Computed values

| Formula | Space group | System | Method | Result |
|---|---|---|---|---|
| Al₂WB₂ | Imm2, #44 | - | PET-OMat-S (machine-learned potential) | ΔHf 0.1 eV/atom |
| SnGeSi₆ | Amm2, #38 | uniaxial strain ε = +0.8% along [010] | DFT-r2SCAN | calculated direct gap Eg,dir 0.569 eV |